DFT results

Compound; Space group; Case; measured; Method; Remark; Result
WMoO6; Pc; -; -; r²SCAN; -; E_f -2.18 eV/atom
Na2GeO3; Cmc21; -; density 3.31 g/cm³ (orthorhombic); r²SCAN; -; "ρ 3.36 g/cm3; energy above the lowest-energy combination of other phases -60 meV atom⁻¹; energy of cohesion 4.37 eV/atom"
BaB2C5H2; C2/m; -; -; r²SCAN; -; E_f -0.20 eV/atom
Pd5Hg2Sb; P4/mmm; -; -; r²SCAN; -; E_f -0.28 eV/atom
Zr8Ge8Sb3AsTe4; Cmm2; -; -; r²SCAN; -; K_0 97 GPa
LiReN2(0001) surface; P63/mmc; -; -; r²SCAN; may be polar; surface energy γ 2.66 J m-2
V6MoSe14; R3; -; -; r2SCAN+D4; -; K_0 40 GPa
Cu2S; P43212; -; Cu2S (phase not stated): band gap 1.2 eV (0 K); HSE06 with spin-orbit coupling; -; computed energy band gap 1.73 eV
BiPd2RhTe2(013) surface; Pnma; -; -; GGA-PBEsol; -; surface energy γ 0.68 J m-2
CaWO4; Pbcn; -; CaWO4 (I41/a): formation enthalpy -392.5 kcal/mol, or -2.837 eV/atom (298 K); r²SCAN; -; E_f -2.85 eV/atom
In3AsSe3(111) surface; Pmm2; -; -; r2SCAN+rVV10; -; surface energy γ 0.53 J m-2
LaPd3Se4; Pm-3n; (211) surface; -; r²SCAN; -; surface energy γ 0.67 J m-2